DFT results

Fe4P2Si5Zr4 (No. 139)
functional: DFT-PBE
largest spin moment on one atom: 0.000 μB

Au3CuSn4 (No. 164)
functional: DFT-r2SCAN
remark: without LO-TO splitting
top optical phonon: 209 cm⁻¹